Calculations on gaseous HfCl2Br (name: bromodichlorohafnium) with ωB97M-V//ωB97X-D3(BJ) yield a Hf 5d weight in the hole orbital created by vertical ionization of 63 %, a Hf 6s weight in the hole orbital created by vertical ionization of 29 %, a portion of the vertically ionised orbital falling outside the shells occupied in the free atoms of 8 % and a root-mean-square radius of the orbital emptied on vertical ionisation of 1.6 Å. Calculations on gaseous HfCp2Cl (name: chlorobis(cyclopentadienyl)hafnium) with ωB97M-V//ωB97X-D3(BJ) yield a Hf 5d weight in the hole orbital created by vertical ionization of 69 %, a Hf 6s weight in the hole orbital created by vertical ionization of 13 %, a C 2p weight in the hole orbital created by vertical ionization of 12 %, a portion of the vertically ionised orbital falling outside the shells occupied in the free atoms of 5 % and a root-mean-square radius of the orbital emptied on vertical ionisation of 1.8 Å. With ωB97M-V//ωB97X-D3(BJ), we obtain for gaseous Hf(NMe2)2(OMe) (name: bis(dimethylamido)(methoxo)hafnium) a Hf 5d weight in the hole orbital created by vertical ionization of 58 %, a Hf 6s weight in the hole orbital created by vertical ionization of 36 % and a root-mean-square radius of the orbital emptied on vertical ionisation of 1.8 Å.